Relaxed structures from a DFT study of Al on Si's site next to a vacancy of N in Si3N4 (P63/m)

They can include metastable forms, forms that only their symmetry keeps from distorting, and reference structures, such as a clean host or a free molecule. Many lattices were held, and may come from another functional. Learned potentials proposed many of the starting structures, and made any amorphous part.

A supercell with the defect (1 Al, 47 N and 35 Si atoms, charge -1, net moment 1 μB), relaxed in r2SCAN:
83
Lattice="3.8027 -6.5865 -5.8122 3.8027 6.5865 -5.8122 7.6055 0 5.8122" pbc="T T T"
N 9.999 -0.216 -9.456
N 6.601 2.183 -9.461
N 6.186 -1.982 -9.43
N 8.596 -2.156 -7.993
Si 5.38 -1.507 -7.98
Si 10.015 -1.155 -8.005
Si 7.396 2.669 -7.988
N 6.544 2.253 -6.594
Si 7.808 -2.672 -6.54
N 6.223 -1.966 -6.533
N 10.003 -0.206 -6.548
Si 5.212 1.201 -6.541
Si 9.811 1.532 -6.52
N 5.185 -4.617 -5.089
Si 3.606 -3.906 -5.089
N 3.817 -2.187 -5.073
N 8.619 -2.174 -5.09
N 11.396 -2.195 -5.092
Si 5.403 -1.488 -5.081
Si 12.987 -1.518 -5.085
Si 10.019 -1.146 -5.091
N 5.224 0.233 -5.086
N 12.824 0.208 -5.084
N 9.02 2.009 -5.09
Al 7.393 2.981 -5.089
N 4.681 4.482 -5.083
Si 6.199 5.355 -5.084
Si 9.81 1.538 -3.656
Si 6.016 -5.079 -3.635
N 7.608 -4.396 -3.645
N 10.388 -4.414 -3.629
Si 7.818 -2.679 -3.637
N 6.24 -1.958 -3.636
N 2.395 -0.217 -3.623
N 10.002 -0.2 -3.636
Si 5.209 1.201 -3.632
Si 12.801 1.163 -3.627
N 3.783 2.196 -3.63
N 11.423 2.199 -3.618
N 6.536 2.257 -3.586
Si 3.971 3.913 -3.627
N 5.186 -4.619 -2.186
Si 11.198 -3.914 -2.178
N 8.643 -2.189 -2.193
N 11.402 -2.196 -2.167
Si 5.418 -1.499 -2.178
Si 2.429 -1.163 -2.16
Si 10.027 -1.149 -2.186
N 5.214 0.219 -2.186
N 12.82 0.214 -2.175
N 8.975 1.967 -2.181
Si 7.381 2.667 -2.186
N 7.604 4.396 -2.239
Si 9.195 5.072 -2.193
N 3.828 -2.189 -2.128
N 6.29 -1.93 -0.752
Si 8.991 -5.43 -0.728
N 7.619 -4.391 -0.744
N 10.397 -4.41 -0.725
Si 7.839 -2.681 -0.733
N 2.401 -0.217 -0.714
N 9.992 -0.21 -0.725
Si 5.188 1.149 -0.724
Si 2.216 1.506 -0.722
Si 9.809 1.517 -0.731
N 3.804 2.194 -0.728
N 6.586 2.181 -0.711
N 11.392 2.196 -0.723
Si 11.584 3.911 -0.73
N 9.994 4.606 -0.736
N 8.645 -2.189 0.727
Si 5.393 -1.583 0.72
Si 10.034 -1.156 0.731
N 5.213 0.183 0.723
N 8.971 1.957 0.731
Si 7.392 2.673 0.731
Si 7.835 -2.676 2.187
N 6.275 -1.94 2.197
Si 5.184 1.143 2.17
Si 9.812 1.508 2.182
N 8.623 -2.166 3.645
N 5.216 0.209 3.632
N 8.976 1.957 3.638

A supercell with the defect (1 Al, 47 N and 35 Si atoms, charge -1, net moment 1 μB), relaxed in HSE06:
83
Lattice="3.8027 -6.5865 -5.8122 3.8027 6.5865 -5.8122 7.6055 0 5.8122" pbc="T T T"
N 9.998 -0.215 -9.458
N 6.601 2.183 -9.461
N 6.188 -1.98 -9.432
N 8.597 -2.157 -7.993
Si 5.381 -1.508 -7.981
Si 10.016 -1.155 -8.008
Si 7.394 2.669 -7.988
N 6.542 2.249 -6.595
Si 7.809 -2.673 -6.54
N 6.224 -1.966 -6.534
N 10.004 -0.206 -6.55
Si 5.209 1.198 -6.54
Si 9.812 1.533 -6.52
N 5.184 -4.615 -5.088
Si 3.604 -3.905 -5.09
N 3.817 -2.186 -5.072
N 8.62 -2.173 -5.089
N 11.396 -2.194 -5.093
Si 5.403 -1.489 -5.081
Si 12.989 -1.519 -5.086
Si 10.02 -1.145 -5.093
N 5.222 0.232 -5.085
N 12.824 0.208 -5.083
N 9.022 2.01 -5.089
Al 7.391 2.979 -5.089
N 4.682 4.479 -5.083
Si 6.196 5.358 -5.085
Si 9.81 1.54 -3.656
Si 6.015 -5.077 -3.634
N 7.608 -4.396 -3.644
N 10.387 -4.413 -3.63
Si 7.819 -2.679 -3.636
N 6.24 -1.959 -3.636
N 2.394 -0.217 -3.623
N 10.002 -0.199 -3.637
Si 5.207 1.199 -3.631
Si 12.8 1.162 -3.626
N 3.782 2.195 -3.629
N 11.423 2.198 -3.617
N 6.534 2.255 -3.585
Si 3.973 3.911 -3.627
N 5.186 -4.618 -2.185
Si 11.197 -3.912 -2.179
N 8.643 -2.188 -2.192
N 11.402 -2.195 -2.168
Si 5.417 -1.501 -2.177
Si 2.43 -1.162 -2.159
Si 10.028 -1.148 -2.187
N 5.214 0.217 -2.184
N 12.818 0.212 -2.174
N 8.975 1.968 -2.18
Si 7.38 2.668 -2.187
N 7.604 4.396 -2.245
Si 9.196 5.071 -2.195
N 3.828 -2.19 -2.123
N 6.29 -1.934 -0.751
Si 8.991 -5.431 -0.727
N 7.62 -4.392 -0.744
N 10.396 -4.409 -0.726
Si 7.841 -2.681 -0.732
N 2.399 -0.215 -0.715
N 9.992 -0.209 -0.726
Si 5.188 1.148 -0.723
Si 2.216 1.508 -0.721
Si 9.808 1.518 -0.73
N 3.804 2.195 -0.726
N 6.586 2.181 -0.712
N 11.391 2.195 -0.723
Si 11.585 3.909 -0.731
N 9.995 4.606 -0.738
N 8.646 -2.189 0.728
Si 5.396 -1.583 0.719
Si 10.035 -1.155 0.73
N 5.212 0.182 0.724
N 8.97 1.958 0.732
Si 7.391 2.674 0.73
Si 7.837 -2.677 2.188
N 6.276 -1.942 2.195
Si 5.183 1.142 2.171
Si 9.812 1.509 2.183
N 8.625 -2.168 3.646
N 5.216 0.209 3.632
N 8.976 1.959 3.639

A supercell with the defect (1 Al, 47 N and 35 Si atoms, charge -1, net moment 1 μB), relaxed in PBEsol:
83
Lattice="3.8027 -6.5865 -5.8122 3.8027 6.5865 -5.8122 7.6055 0 5.8122" pbc="T T T"
N 10.009 -0.202 -9.459
N 6.587 2.182 -9.459
N 6.197 -1.995 -9.43
N 8.609 -2.15 -7.992
Si 5.388 -1.523 -7.979
Si 10.025 -1.142 -8.007
Si 7.38 2.672 -7.987
N 6.529 2.259 -6.586
Si 7.825 -2.675 -6.54
N 6.232 -1.98 -6.532
N 10.009 -0.192 -6.548
Si 5.205 1.189 -6.539
Si 9.804 1.547 -6.521
N 5.174 -4.606 -5.088
Si 3.588 -3.904 -5.089
N 3.817 -2.187 -5.069
N 8.634 -2.171 -5.089
N 11.396 -2.195 -5.094
Si 5.409 -1.503 -5.081
Si 12.996 -1.534 -5.085
Si 10.029 -1.133 -5.091
N 5.221 0.219 -5.087
N 12.821 0.194 -5.083
N 9.008 2.028 -5.09
Al 7.379 2.999 -5.089
N 4.698 4.49 -5.083
Si 6.223 5.365 -5.084
Si 9.803 1.556 -3.656
Si 6.009 -5.064 -3.636
N 7.608 -4.397 -3.646
N 10.373 -4.42 -3.63
Si 7.834 -2.683 -3.636
N 6.249 -1.971 -3.635
N 2.4 -0.204 -3.622
N 10.006 -0.185 -3.636
Si 5.202 1.189 -3.635
Si 12.791 1.15 -3.626
N 3.785 2.195 -3.631
N 11.422 2.198 -3.617
N 6.522 2.263 -3.593
Si 3.992 3.909 -3.627
N 5.176 -4.61 -2.186
Si 11.181 -3.912 -2.179
N 8.656 -2.186 -2.193
N 11.402 -2.196 -2.168
Si 5.425 -1.513 -2.177
Si 2.439 -1.149 -2.158
Si 10.036 -1.136 -2.186
N 5.213 0.206 -2.19
N 12.818 0.2 -2.172
N 8.965 1.977 -2.181
Si 7.365 2.668 -2.187
N 7.603 4.395 -2.249
Si 9.202 5.056 -2.195
N 3.828 -2.189 -2.116
Si 8.98 -5.443 -0.727
N 7.618 -4.392 -0.745
N 10.381 -4.412 -0.725
Si 7.854 -2.683 -0.732
N 6.297 -1.94 -0.749
N 2.41 -0.202 -0.712
N 9.995 -0.197 -0.725
Si 5.177 1.133 -0.724
Si 2.21 1.522 -0.721
Si 9.802 1.532 -0.73
N 3.804 2.194 -0.728
N 6.571 2.177 -0.712
N 11.392 2.194 -0.722
Si 11.603 3.908 -0.73
N 10.004 4.591 -0.737
N 8.66 -2.188 0.727
Si 5.38 -1.612 0.718
Si 10.043 -1.143 0.731
N 5.199 0.16 0.722
N 8.961 1.967 0.731
Si 7.376 2.674 0.731
Si 7.849 -2.677 2.186
N 6.28 -1.952 2.192
Si 5.172 1.125 2.168
Si 9.806 1.522 2.183
N 8.636 -2.16 3.644
N 5.211 0.195 3.633
N 8.966 1.967 3.638

A supercell with the defect (1 Al, 47 N and 35 Si atoms, charge -1, net moment 1 μB), relaxed in RPBE:
83
Lattice="3.8027 -6.5865 -5.8122 3.8027 6.5865 -5.8122 7.6055 0 5.8122" pbc="T T T"
N 10.009 -0.206 -9.459
N 6.59 2.181 -9.459
N 6.197 -1.992 -9.431
N 8.605 -2.146 -7.992
Si 5.388 -1.519 -7.98
Si 10.023 -1.143 -8.006
Si 7.382 2.67 -7.985
N 6.534 2.261 -6.583
Si 7.822 -2.674 -6.54
N 6.232 -1.976 -6.533
N 10.005 -0.194 -6.547
Si 5.211 1.192 -6.538
Si 9.801 1.545 -6.519
N 5.173 -4.613 -5.088
Si 3.591 -3.905 -5.089
N 3.817 -2.186 -5.069
N 8.629 -2.168 -5.089
N 11.396 -2.196 -5.095
Si 5.41 -1.499 -5.081
Si 12.995 -1.532 -5.085
Si 10.026 -1.135 -5.091
N 5.229 0.222 -5.087
N 12.825 0.197 -5.082
N 9.002 2.023 -5.09
Al 7.382 3.015 -5.088
N 4.695 4.497 -5.083
Si 6.225 5.361 -5.084
Si 9.8 1.553 -3.658
Si 6.009 -5.069 -3.635
N 7.607 -4.398 -3.645
N 10.376 -4.424 -3.631
Si 7.831 -2.682 -3.636
N 6.249 -1.967 -3.635
N 2.398 -0.207 -3.622
N 10 -0.187 -3.637
Si 5.208 1.193 -3.636
Si 12.793 1.153 -3.625
N 3.786 2.196 -3.632
N 11.42 2.198 -3.617
N 6.527 2.264 -3.596
Si 3.99 3.912 -3.627
N 5.174 -4.618 -2.186
Si 11.183 -3.915 -2.179
N 8.651 -2.184 -2.192
N 11.401 -2.196 -2.169
Si 5.425 -1.509 -2.178
Si 2.437 -1.151 -2.158
Si 10.033 -1.138 -2.186
N 5.219 0.209 -2.191
N 12.825 0.204 -2.172
N 8.964 1.971 -2.181
Si 7.367 2.666 -2.187
N 7.604 4.395 -2.249
Si 9.202 5.059 -2.195
N 3.829 -2.189 -2.115
Si 8.982 -5.442 -0.727
N 7.616 -4.392 -0.744
N 10.385 -4.414 -0.725
Si 7.85 -2.681 -0.732
N 6.296 -1.935 -0.748
N 2.41 -0.206 -0.711
N 9.992 -0.199 -0.725
Si 5.179 1.134 -0.725
Si 2.21 1.517 -0.721
Si 9.803 1.529 -0.73
N 3.804 2.194 -0.729
N 6.575 2.173 -0.712
N 11.394 2.195 -0.722
Si 11.602 3.91 -0.73
N 10.004 4.595 -0.737
N 8.655 -2.185 0.727
Si 5.376 -1.611 0.718
Si 10.041 -1.145 0.731
N 5.199 0.16 0.722
N 8.961 1.961 0.731
Si 7.379 2.672 0.731
Si 7.845 -2.675 2.185
N 6.279 -1.946 2.191
Si 5.173 1.126 2.168
Si 9.807 1.52 2.183
N 8.631 -2.156 3.643
N 5.216 0.197 3.633
N 8.965 1.959 3.638
